DFT results

cubic K2SnBr6 (311) (Fm-3m, #225), outermost layer Br (out of KBr3), subsurface KBr2 (out of KBr3) and Sn
functional: r²SCAN+rVV10
outer atoms move out from slab middle (Br): -0.08 Å

molysite (FeCl3), (10-14) surface, outermost layer FeCl2, subsurface Cl
functional: r²SCAN+U+rVV10
outer atoms move out from slab middle (Fe): -0.29 Å

Ba2As2S5 (100) (Pca2_1, #29), outermost layer S (out of AsS), subsurface As (out of AsS) and S
functional: r²SCAN+rVV10
outer atoms move out from slab middle (S): 0.05 Å

CaCuIn2 (100) (Cmcm, #63), outermost layer CaCuIn2, subsurface CaCuIn2
functional: r²SCAN
outer atoms move out from slab middle (Ca): -0.01 Å
outer atoms move out from slab middle (Cu): -0.16 Å
outer atoms move out from slab middle (In): 0.06 Å